DFT results

DFT (PBEsol) gives LaMn$_2$Li$_3$ (P6/mmm) (+2.4% uniaxial deformation along [1$\bar{1}$00]) an a of 5.250 Å, a c of 4.849 Å, a mass per unit volume of 3.937 g/cm^3, a ⟨d$_{NN}$⟩ of 2.734 Å, a shortest bond length from La to its first coordination sphere of 3.003 Å and a maximum distance from La to its first-shell neighbors of 3.007 Å.
DFT (PBE) predicts that Ge$_3$C (P3m1) ([11$\bar{2}$0], [1$\bar{1}$00] shear strain component = +2.25%) has a calculated E$_{gap}$ of 0.00 eV.
DFT (PBE) predicts that double perovskite cesium silver antimony chloride (-2% uniaxial deformation along [001]) has a calculated E$_{gap}$ of 1.26 eV.
PBE+U predicts that Li$_2$EuGaF$_7$ (Imma) has a cell volume per atom of 12.7 Å3/atom.